We ran r²SCAN on K₂Li₂O₄Pt [C2/m, no. 12] (-0.5% [001] uniaxial strain) and found that its lowest zone-centre optic mode frequency (negative when imaginary) is 91.39 1/cm. When AgCuHgSeSiTe₃ [P1, no. 1] (lattice fixed to that of NaAgHgSiSeTe₃) is calculated with PET-OMAD-S (machine-learned potential), the lowest zone-centre optic mode frequency (negative when imaginary) is 25.76 1/cm. We ran PBEsol on Nb₂Ni [P6₃/mmc, no. 194] and found that its lowest zone-centre optic mode frequency (negative when imaginary) is 44.91 1/cm. When F₆SrZr [Fm-3m, no. 225] is calculated with PBEsol (remark: doubtful), the lowest zone-centre optic mode frequency (negative when imaginary) is 29.82 1/cm.